1. slab model of the monoclinic Hf₀.₅Zr₀.₅O₂ (011) surface (P21/c, free-standing, 10 cation layers), alternating Hf/Zr atomic layers, clean surfaces: r2SCAN+rVV10 (remark: not checked against measurements) in-plane surface stress τ in the direction of the 5.11 Å cell vector (positive in tension) -1.48 N/m, transverse surface stress (90° to the 5.11 Å cell axis, tensile > 0) 2.08 N/m, shear surface stress along the 5.11 Å cell edge (absolute value) 0.26 N/m